Calculated properties

Calculations on orthorhombic BaBr2 [Pnma] (on the r2SCAN+rVV10 structure) with G0W0@PBE yield a theoretical band gap of 6.5 eV.